full-Heusler AlFeCo2, Sn at the Co position, 1 in 16 by r2SCAN -> DOS near E_F (about ±0.4 eV) 0.331 states/eV per atom, electron spin polarization in an energy window around E_F 3.51 %, total spin magnetic moment of the cell 41.47 Bohr magnetons, largest local magnetic moment (spin contribution) 3.029 Bohr magnetons